First-principles data

Q: What does PBEsol give for a neutral Ti monovacancy ($\mathrm{V_{Ti}}$) in monoclinic ordered Zr$_{0.5}$Ti$_{0.5}$Si in #11 (32-atom cell, from the pure elements)?
A: The defect formation energy is 3.55 eV.

Task: estimate the PW91 result for neutral Cu at an interstitial site ($\mathrm{Cu_{i}}$) in trigonal Ga$_{5}$AlN$_{6}$ in #156 (48-atom cell, from the pure elements) (remark: doubtful: it includes the strain energy of another functional's geometry).
Answer: defect formation energy 6.47 eV

Q: What does optB86b-vdW give for a neutral Ti vacancy (site 2 of 2) in Ti4ZnSiC2 in P-6m2 (32-atom cell, from the pure elements) (remark: doubtful: it includes the strain energy of another functional's geometry)?
A: The defect formation energy is 4.65 eV.

Task: estimate the PBEsol result for a neutral Pt monovacancy ($\mathrm{V_{Pt}}$) in hexagonal La$_{2}$PtZnGe$_{2}$ in #187 (24-atom cell, from the pure elements).
Answer: defect formation energy 2.31 eV

Q: What does LDA give for a neutral Ti vacancy (next to 3 C and 3 N) in Ti4CN3 in R-3m (32-atom cell, from the pure elements) (remark: doubtful: it includes the strain energy of another functional's geometry)?
A: The defect formation energy is 6.30 eV.

Q: What does WC give for neutral H at an interstitial site ($\mathrm{H_{i}}$) in rhombohedral NiPtF$_{6}$ in #148 (32-atom cell, from the pure elements) (remark: doubtful: it includes the strain energy of another functional's geometry)?
A: The defect formation energy is 0.16 eV.

Q: What does MACE-MPA-0 (machine-learned potential) give for a neutral S-on-Te antisite in a sheet of HfSTe (under +2% of biaxial strain in its plane, 36-atom cell, from the pure elements)?
A: The defect formation energy is -0.96 eV.

Task: estimate the PBE result for a neutral Ag monovacancy ($\mathrm{V_{Ag}}$) (site 1 of 3) in dyscrasite (Ag$_{3}$Sb) in #25 (32-atom cell, Sb-rich).
Answer: defect formation energy 0.29 eV

Task: estimate the vdW-DF-cx result for a neutral W monovacancy ($\mathrm{V_{W}}$) (site 1 of 2) in orthorhombic ordered Mo$_{0.25}$W$_{0.75}$S$_{2}$ in #44 (24-atom cell, from the pure elements) (remark: doubtful: it includes the strain energy of another functional's geometry).
Answer: defect formation energy 6.50 eV

Task: estimate the PBEsol result for a neutral O vacancy (next to 1 Ti) in tetragonal PbTiO3 in P4mm (30-atom cell, from the pure elements).
Answer: defect formation energy 4.97 eV

Task: estimate the PBEsol result for neutral antisite Pt on the Se sublattice ($\mathrm{Pt_{Se}}$) in a sheet of PtSe$_{2}$ (36-atom cell, Pt-rich).
Answer: defect formation energy 1.70 eV

Q: What does r2SCAN+rVV10 give for a neutral Al vacancy (site 4 of 4) in Al4As3Sb in Cm (under +1.2% of biaxial strain in the (10-10) plane (on the ordered crystal's own axes), 32-atom cell, from the pure elements) (remark: doubtful: it includes the strain energy of another functional's geometry)?
A: The defect formation energy is 3.73 eV.

Task: estimate the PBE+D3 result for a neutral As monovacancy ($\mathrm{V_{As}}$) in orthorhombic Al$_{3}$N$_{2}$As in #44 (30-atom cell, from the pure elements) (remark: doubtful: it includes the strain energy of another functional's geometry).
Answer: defect formation energy 1.43 eV

Q: What does r2SCAN+rVV10 give for a neutral In monovacancy ($\mathrm{V_{In}}$) (site 1 of 4) in orthorhombic ordered InTe$_{0.5}$Se$_{0.5}$ in #31 (32-atom cell, from the pure elements) (remark: doubtful: it includes the strain energy of another functional's geometry)?
A: The defect formation energy is 2.19 eV.

Task: estimate the PBE+D4 result for neutral antisite In on the Te sublattice ($\mathrm{In_{Te}}$) (next to 3 Ga) in a sheet of ordered In$_{0.5}$Ga$_{0.5}$Te (36-atom cell, from the pure elements) (remark: doubtful: it includes the strain energy of another functional's geometry).
Answer: defect formation energy 2.13 eV

Task: estimate the AM05 result for a neutral Y monovacancy ($\mathrm{V_{Y}}$) in rock-salt YN (32-atom cell, Y-rich) (remark: doubtful: it includes the strain energy of another functional's geometry).
Answer: defect formation energy 8.83 eV